DFT results

crystal	case	functional	remark	minimum stable defect charge q [e]
α-GaN	pair made of Be in an interstitial position and an As-on-N substitution (Be(i)–As(N))	hybrid DFT (HSE06)	the host may rearrange around As_N–Be_i(0); shallow levels aren't counted	0
monoclinic Ga2O3	pair made of a Zn-on-Ga substitution and a C-on-O substitution (Zn(Ga)–C(O))	hybrid DFT (HSE06)	shallow levels aren't counted	-2